Calculated properties

TaTi2Ge6 (C222), Ga incorporated on the Ge sublattice (next to 5 Ge, 1 Ta and 4 Ti), 1/24 substitution by r2SCAN meta-GGA -> near-Fermi-level density of states (DOS, window half-width ≈ 0.4 eV) 0.351 states/eV per atom
Cu5Ag2 (R-3m), (10-11) facet, t_film = 11.5 Å by r2SCAN meta-GGA -> mean distance to the closest neighbouring atom 2.519 angstrom, geometric slab thickness excluding atomic radii 11.15 angstrom, minimum nearest-neighbour distance 2.427 angstrom
Sc5SiSe2S3 (C2/m) by MACE-MPA-0 (machine-learned potential) -> enthalpy of formation -1.6 eV atom⁻¹
Rh2LaB2N (I4/mmm), (100) facet, t_film = 7.7 Å by DFT (PBEsol) -> calculated Eg 0.0 eV
AuCNS (C2/c) by r2SCAN meta-GGA -> calculated Eg 2.7 eV
SnRuLa, thin (001)-oriented layer, roughly 10 angstroms thick, using the ordered phase's crystallographic axes, outermost lanthanum atoms replaced by yttrium by DFT (PBEsol) -> mean distance to the closest neighbouring atom 2.536 angstrom, vertical distance between the top and bottom atoms 7.776 angstrom, substituent–host nearest-neighbor distance in the film 2.458 angstrom
InSc4N5 (R-3m) by DFT (PBEsol) -> calculated widest gap in the density of states around EF 0.376 eV, calculated HOMO-LUMO gap 0.376 eV
Nb5TaSe24I2 (Cccm) by r2SCAN meta-GGA -> S-wave velocity of the polycrystalline material 1.120 km s⁻¹, Debye temperature from elastic constants 122.7 K
Sb3AsTe3 (Pm) by rev-vdW-DF2 -> mean interatomic distance between antimony and its 3 nearest neighbouring atoms 2.967 angstrom, mean interatomic distance between arsenic and its 3 nearest neighbouring atoms 2.815 angstrom
Al2CuNiCo (P3m1) by r2SCAN meta-GGA -> lattice parameter a 3.926 angstrom, unit-cell edge length c 4.850 angstrom
VBa2S4 (I4/mmm), Nb incorporated on the vanadium sublattice, 1/5 substitution by PET-OMat-S (machine-learned potential) -> ΔE_sub -1.0 eV
Ni2Cu2Fe2Pd (P-1) by r2SCAN meta-GGA -> near-Fermi-level density of states (DOS, window half-width ≈ 0.4 eV) 0.642 states/eV per atom, spin polarization near the Fermi level -56.28 %, largest on-site spin moment 3.162 μB, mixing energy relative to PdCu4Ni2 and PdFe4Ni2 in the P-1 structure 6.732 meV atom⁻¹
MnNi5Sb (P4/mmm) by r2SCAN-L -> near-Fermi-level density of states (DOS, window half-width ≈ 0.4 eV) 0.790 states/eV per atom, spin polarization near the Fermi level 13.47 %, largest on-site spin moment 3.406 μB
AlGaS3 (P1), neutral Al self-interstitial, relative to the pure elements, supercell of 30 atoms by PET-OMat-S (machine-learned potential) -> formation energy E_f 0.7 eV
copper germanium telluride (Imm2), (010) facet, t_film = 12.6 Å by HSE06 hybrid DFT -> work function φ 4.7 eV
HfCs2F4Cl2 (C2/m), neutral Cl vacancy, 36-atom simulation cell by r2SCAN meta-GGA (remark: doubtful: differences from other cells or methods may come from unequal k-meshes, smearings or other settings) -> largest on-site spin moment 0.133 μB
GaRbSbH (P3m1), (11-20) facet, t_film = 6.5 Å by DFT (PBEsol) -> CBM depth below vacuum 2.8 eV
Ge8SSe6Te (P1), Bi substituting for Ge (site 4 of 8), 1 in 24 by DFT (PBEsol) -> lattice parameter a 3.977 angstrom, unit cell dimension b 7.015 angstrom, unit-cell edge length c 13.55 angstrom, average bond length at the dopant site (6 nearest neighbors) 2.973 angstrom, lattice volume change on a per-atom basis 1.353 %
SnGe5C2 (Cm), B incorporated on the C sublattice (next to 4 Ge), 1/8 substitution by DFT-LDA (remark: doubtful: it includes the strain energy of another functional's geometry) -> ΔE_sub -1.5 eV
Nb2WMo (F-43m), (110) surface, 9.0 Å film by r2SCAN meta-GGA -> mean distance to the closest neighbouring atom 2.697 angstrom, geometric slab thickness excluding atomic radii 6.916 angstrom, minimum nearest-neighbour distance 2.646 angstrom
scandium niobate (C2/m), (110) facet, t_film = 11.1 Å by r2SCAN+D3(BJ) -> VBM depth below vacuum 7.3 eV
Pt14MnNb (P4/mmm), neutral Pt vacancy (site 2 of 5), 32-atom simulation cell by HISS -> near-Fermi-level density of states (DOS, window half-width ≈ 0.4 eV) 0.489 states/eV per atom, spin polarization near the Fermi level -22.86 %, largest on-site spin moment 4.436 μB
SnPt2Y2 (P4/mbm), Ag incorporated on the Pt sublattice, 1/12 substitution by optB88-vdW (remark: doubtful: it includes the strain energy of another functional's geometry) -> ΔE_sub 1.5 eV
VLi2F6 (P42/mnm), Zn incorporated on the Li sublattice, 1/8 substitution by r2SCAN meta-GGA -> calculated widest gap in the density of states around EF 2.297 eV, calculated HOMO-LUMO gap 0.000 eV